Calculated properties

r2SCAN meta-GGA gives Ni2Cu3 in C2/m a unit-cell parameter a of 4.316 Å, a length of lattice vector b of 12.53 Å, a unit cell dimension c of 2.493 Å, a mass density of 9.298 g/cm3, an average nearest-neighbor distance of 2.462 Å and an average bond length from Ni to its 12 closest atoms of 2.486 Å.
HSE06 hybrid DFT predicts that the (010) face of CaRhZn in Pnma (6.6 Å thick film) (remark: doubtful: it includes the strain energy of another functional's geometry) has a γ_surf of 1.00 J/m^2.
DFT (PBEsol) gives the (001) face of Ag2Te2Se in C2/m (17.1 Å thick film) an electronic DOS in a window of about ±0.2 eV centered on the Fermi energy of 0.663 states/eV per atom.
revPBE0 gives a Pd-on-Sn substitution (Pd_{Sn}) in Sn2TiO4 in P42/mbc (substitution level 1/8) a computed E_gap (HOMO-LUMO) of 1.381 eV, a cell spin magnetic moment of 0.000 μ_B and a largest on-site spin moment of 0.000 μ_B.
HSE06 hybrid DFT predicts that the neutral La self-interstitial (La_{i}) in La3Ag3In in P-1 (28 atoms/cell) has an electronic DOS in a window of about ±0.4 eV centered on the Fermi energy of 0.747 states/eV per atom.
r2SCAN meta-GGA predicts that Rh3Pd in I4/mmm has a unit-cell parameter a of 3.827 Å, a unit cell dimension c of 7.672 Å, a mass density of 12.27 g/cm3, an average nearest-neighbor distance of 2.706 Å and a shortest interatomic contact of 2.706 Å.
HSE06 hybrid DFT predicts that a Co-on-Ga substitution (Co_{Ga}) in Ti2GaN MAX phase (substitution level 1/8) has an electronic DOS in a window of about ±0.4 eV centered on the Fermi energy of 0.296 states/eV per atom.
r2SCAN+D3(BJ) predicts that a sheet of ordered GaSe0.5S0.5 in P2/m (1 layer thick) has a conduction-band effective mass of 0.22 m_0.